{"formula": "BaFeTeO6", "sg": "P312", "case": "neutral Te self-interstitial, cell size N_atoms = 27", "xc": "r2SCAN+rVV10", "largest spin moment on one atom [μB]": 3.968}
{"formula": "Mg14YSc", "sg": "P4/mmm", "case": "neutral H interstitial, 64-atom cell, from the pure elements", "xc": "PBEsol", "formation energy [eV]": -0.3}
{"formula": "intermetallic Ni2AuSn4", "sg": "R-3m", "case": "Sn-site Pd (10-fold site), 1 out of 16", "xc": "r2SCAN", "density of states within about 0.4 eV of the Fermi level [states/eV per atom]": 0.368}
{"formula": "Sc8TaSbS4", "sg": "Amm2", "xc": "vdW-DF-cx", "remark": "doubtful: it includes the strain energy of another functional's geometry", "formation energy [eV per atom]": -1.3}
{"formula": "intermetallic Mg3Ni8Sn", "sg": "Cm", "case": "neutral vacant Mg site (next to 4 Mg and 12 Ni), cell size N_atoms = 36", "xc": "r2SCAN", "mean outward shift of the defect site's first shell of neighbours [Å]": -0.031, "largest shift of a host atom [Å]": 0.303}
{"formula": "ordered Sn0.5Ge3.5C", "sg": "I-4m2", "case": "neutral vacant Ge site (site 2 of 4), cell size N_atoms = 50", "xc": "GFN1-xTB (tight binding)", "density of states within about 0.4 eV of the Fermi level [states/eV per atom]": 0.266}
{"formula": "CaMgAu5", "sg": "I-4m2", "xc": "r2SCAN", "density of states within about 0.4 eV of the Fermi level [states/eV per atom]": 0.328}
{"formula": "intermetallic TiPt5", "case": "slab cut parallel to the (100) plane, thickness ~10 Å, Cu replacing the outermost Pt atoms", "xc": "r2SCAN", "density of states within about 0.2 eV of the Fermi level [states/eV per atom]": 0.661}
{"formula": "In6Se3S5", "sg": "Cm", "xc": "PBEsol", "density of states within about 0.4 eV of the Fermi level [states/eV per atom]": 0.303, "highest zone-centre vibration of the computed cell [cm⁻¹]": 269.0, "energy of mixing from In3S4 and In3Se4 in the Fd-3m structure [meV/atom]": 4.752}
{"formula": "Y3Cu3Sb4 (yttrium copper antimonide)", "sg": "I-43d", "case": "Sb-site P, 1 out of 16", "xc": "HSE06", "substitution energy [eV]": 0.1}
{"formula": "SnClI", "sg": "Pnma", "xc": "LDA", "calculated widest gap near the Fermi level [eV]": 2.289, "calculated gap between filled and empty levels [eV]": 2.289}
{"formula": "CsK2ScP2O8", "sg": "P-3m1", "case": "neutral K vacancy, 28-atom cell", "xc": "HSE06", "calculated widest gap near the Fermi level [eV]": 5.607, "calculated gap between filled and empty levels [eV]": 0.053, "net spin moment of the cell [μB]": 1, "largest spin moment on one atom [μB]": 0.267}
{"formula": "BaSr3Zn3F14 (barium strontium zinc fluoride)", "sg": "P31m", "xc": "r2SCAN", "remark": "doubtful", "hole mass (harmonic mean over directions) [m_e]": 6.884}
{"formula": "Si2GeSn", "sg": "P1", "xc": "HSEsol", "calculated widest gap near the Fermi level [eV]": 0.294, "calculated gap between filled and empty levels [eV]": 0.294}
{"formula": "monoclinic La2MnNiO6 (010) surface", "case": "8.1 Å thick", "xc": "SevenNet-0 (machine-learned potential)", "surface energy [J/m²]": 1.0}
{"formula": "intermetallic SrMg4La", "sg": "F-43m", "xc": "r2SCAN", "density of states within about 0.4 eV of the Fermi level [states/eV per atom]": 0.766}
{"formula": "Be2Si2SbAs3", "sg": "C2", "xc": "r2SCAN", "lattice constant a [Å]": 12.21, "lattice constant b [Å]": 5.461, "lattice constant c [Å]": 5.466, "density [g/cm³]": 4.299, "mean distance to the nearest neighbour [Å]": 2.310, "mean distance from Sb to its 4 nearest neighbours [Å]": 2.482}
{"formula": "pyrite-type rhodium dioxide (110) surface", "case": "5.1 Å thick", "xc": "r2SCAN", "density of states within about 0.2 eV of the Fermi level [states/eV per atom]": 0.385}
{"formula": "intermetallic LaPtCu4", "sg": "F-43m", "case": "neutral vacant La site, supercell size: 24 atoms, reference: pure elements", "xc": "r2SCAN+SOC", "formation energy [eV]": 3.7}
{"formula": "intermetallic Mn2Au3Al", "sg": "P4mm", "case": "Au-site Ag (next to 4 Al, 1 Au and 5 Mn), 1 out of 12", "xc": "r2SCAN", "substitution energy [eV]": 0.8}
{"formula": "intermetallic Ag2Cu7 (001) surface", "sg": "I4/mmm", "case": "15.2 Å thick", "xc": "PBEsol", "calculated band gap [eV]": 0.0}
{"formula": "Ba4SrAu2O8 (barium strontium gold oxide)", "sg": "I4/mmm", "case": "neutral Sr self-interstitial, cell size N_atoms = 30", "xc": "PBEsol", "remark": "doubtful: the moment doesn't fit the electron count, so bands are partly filled on this k-mesh", "calculated widest gap near the Fermi level [eV]": 1.019, "calculated gap between filled and empty levels [eV]": 0.000}
{"formula": "BaNi4O8 (barium nickel oxide)", "sg": "R-3m", "xc": "PBEsol", "density of states within about 0.4 eV of the Fermi level [states/eV per atom]": 0.662, "spin polarisation near the Fermi level [%]": 54.07, "largest spin moment on one atom [μB]": 0.723}
{"formula": "MnPdCo6", "sg": "P-6m2", "xc": "optB86b-vdW", "density of states within about 0.4 eV of the Fermi level [states/eV per atom]": 1.303, "spin polarisation near the Fermi level [%]": -42.76, "largest spin moment on one atom [μB]": 3.003}
{"formula": "V2FeGa", "sg": "Ama2", "case": "(110) surface, 9.3 Å film", "xc": "BEEF-vdW", "density of states within about 0.2 eV of the Fermi level [states/eV per atom]": 1.024}
{"formula": "ordered Sn0.75Ge0.25O2", "sg": "Pmmm", "case": "neutral vacant Sn site (site 1 of 3), cell size N_atoms = 24", "xc": "HSE06", "calculated widest gap near the Fermi level [eV]": 0.594, "calculated gap between filled and empty levels [eV]": 0.000, "net spin moment of the cell [μB]": 4, "largest spin moment on one atom [μB]": 0.608}
{"formula": "Al2S2Se", "sg": "C2/m", "case": "freestanding sheet, 2 monolayers", "xc": "r2SCAN+D3(BJ)", "remark": "doubtful", "electron effective mass [electron masses]": 0.31}
{"formula": "Rh2Ga2Ge (rhodium gallium germanide)", "sg": "P-3m1", "xc": "N12", "remark": "doubtful: it includes the strain energy of another functional's geometry", "formation energy [eV per atom]": -0.6}
{"formula": "ZnBi2O6 (zinc bismuth oxide)", "sg": "P-31m", "case": "(11-20) facet, 10.9 Å thick", "xc": "LDA", "calculated band gap [eV]": 0.5, "measured": "bulk ZnBi2O6 (P42/mnm): optical gap 1.53 eV (diffuse reflectance)"}
{"formula": "Ta3Nb2VC6 (tantalum niobium vanadium carbide)", "sg": "C2/m", "xc": "PBEsol", "volume [Å³ per atom]": 11}
{"formula": "In8P4As3Sb", "sg": "P3m1", "case": "neutral vacant P site (site 3 of 4), cell size N_atoms = 48", "xc": "r2SCAN", "mean outward shift of the defect site's first shell of neighbours [Å]": -0.317, "largest shift of a host atom [Å]": 0.618}
{"formula": "AgAuGa2Se4 (silver gold gallium selenide)", "sg": "I-4", "case": "Ga-site Si (site 1 of 2), 1 out of 10", "xc": "r2SCAN", "lattice constant a [Å]": 5.995, "lattice constant c [Å]": 11.10, "mean distance from the doped site to its 4 nearest neighbours [Å]": 2.310, "change in volume per atom [%]": 1.006}